Simulation summary

At the HSE06 with spin-orbit coupling where it matters, at 300 K level, CdBaS2 in #62 shows a m*_DOS,h (HSE06) of 1.87 m_e.